Simulation summary

CuAu-type CuInSe2
functional: DFT (PBEsol)
lowest optical phonon at the zone centre (negative if imaginary): 49.94 cm⁻¹

MnI2, two-dimensional (2D) nanosheet, -1% uniaxial strain along a shortest lattice vector
functional: DFT (PBE)
hole mass (harmonic mean over directions): 0.556 m_e
largest spin moment on one atom: 4.200 μB